formula & symmetry & case & theory & remark & result \\
\hline
vacuum-separated HfO$_2$ (101) slab containing 6 cation planes and constructed from the tetragonal structure (space group P42/nmc) & - & indexed on a 3.6 × 3.6 × 5.2 Å cell, with 2 H2O taken up on each face, doped with 1 Ti for Hf per 45 Å² cell, dopants in the outermost cation layer at the face with the lower vacuum level before doping & r2SCAN+rVV10 & not checked against measurements; includes the doped film's leaving its phase; sensitive to the arrangement of H; the k-mesh can miss a band edge & ionisation energy (face with the higher vacuum level before doping) 6.92 eV; ionisation energy (face with the lower vacuum level before doping) 5.18 eV; electron affinity (face with the higher vacuum level before doping) 4.94 eV; electron affinity (face with the lower vacuum level before doping) 3.20 eV; computed band gap (counting any surface states) 1.98 eV \\
O vacancy near the interface of monoclinic HfO$_2$ with its (001) face on amorphous SiO$_2$ & - & 0.5 Å into the monoclinic HfO2 from interface 2, total charge +2, reaction: H in the O vacancy + H on a nearby anion → the vacancy + H2 & r²SCAN & one path at one site in one model; an end point may not be fully relaxed; more than one step, with one saddle converged; not checked against measurements & reverse barrier 0.94 eV \\
hexagonal lanthanum oxide & P$\bar{3}$m1 & titanium at the lanthanum position (Ti$_{La}$), spin-polarized, total moment 0 μB at charge state -1 and 1 μB at charge state -2 & HSE06 & the spin is unsure; a lower electronic state was found; such energies were too low in their lab check & vertical photoionization energy (electron release from charge -2) 1.45 eV \\
gas-phase reaction Hf(CH3O)(MeCp)2(CH3) + cyclo[CH2SiH2CH2SiH2] → Hf(CH2SiH2CH2SiH2(cyclo[CHCHCHCHC(CH3)]))(CH3O)(MeCp)(CH3) & - & second reactant: a molecular model of a carbosilane ring of two Si; surface modeled: a low-k organosilicate & ωB97X-D3(BJ) & another of the model's groups binds in the highest saddle, which may lie too low & activation entropy at 298 K and 1 bar (from separated reactants, singlet path) -194.5 J/(mol K); zero-point contribution to the activation enthalpy (from separated reactants, singlet path) 6.1 kJ/mol \\